Calculated properties

DD-RSH-CAM predicts that a Li-for-Zn substitution (LiZn) in Cd3ZnO4 (Pmn2_1, #31) has a transition level above valence band (+1/-1) of 0.93 eV and a transition level below conduction band (+1/-1) of 0.98 eV.

r2SCAN gives the MgGa2F6(11-1) surface (C2/c, #15) (terminated by half a layer of Ga2F2, with Ga beneath, from the bulk band edges) an electron affinity of 2.68 eV.

r2SCAN+rVV10 predicts that the Rb6HgSe4(10-10) surface (P6_3mc, #186) (Rb-terminated, with 2 Rb beneath) has a surface energy of 0.28 J/m2.

r2SCAN predicts that the SnGeF6(111) surface (Fm-3m, #225) (terminated by half a layer of Sn, with 3 F beneath, from the bulk band edges) has an ionization energy of 7.25 eV.

r2SCAN with HSE06 band edges predicts that the H interstitial (H(i)) in wurtsalt ZnZrN2 has a transition level above valence band (+1/-1) of 2.30 eV and a transition level below conduction band (+1/-1) of 0.91 eV.

HSE06 gives a randomly substituted solid solution of CaV1.5Al0.5O4 (P2_1/c, #14) a calculated band gap of 2.66 eV.

HSE06 gives the calcite-type InBO3(10-17) surface (terminated by half a layer of InO2, with BO beneath, from the bulk band edges) an electron affinity of 3.68 eV.

HSE06 predicts that the complex formed by a N-for-O substitution and a N-for-O substitution (NO–NO) in hafnon (HfSiO4) has a binding energy (positive if they attract) (N_O(+1) + N_O(+1) → N_O–N_O(+2)) of 3.27 eV, a binding energy (positive if they attract) (N_O(0) + N_O(+1) → N_O–N_O(+1)) of 2.46 eV, a binding energy (positive if they attract) (N_O(0) + N_O(0) → N_O–N_O(0)) of 1.32 eV and a binding energy (positive if they attract) (N_O(-1) + N_O(-1) → N_O–N_O(-2)) of -0.37 eV.